compound	space group	theory	electronic DOS at the Fermi energy [per eV per atom]
DyRhBi	P-62m	r²SCAN	0.50
Ca$_5$GeZn$_4$	P4/mmm	r²SCAN	0.59
Al$_2$Rh$_3$Zn	P4/mmm	r²SCAN	0.21
Ga$_3$In$_2$Pd	P6$_3$/mmc	r²SCAN	0.32